Computed values

formula  symmetry  case  method  V/N [Å^3/atom]
AgCuGa2O4  P-6m2  P = 4.5 GPa  r2SCAN meta-GGA  11.1
ScPt2Zn3  P6/mmm  -  r2SCAN+D3(BJ)  15.8
BaLaAgS3  Cmcm  -  PBE0  26.3
La4BiAsSb2  P2/m  -  DFT (PBEsol)  32.7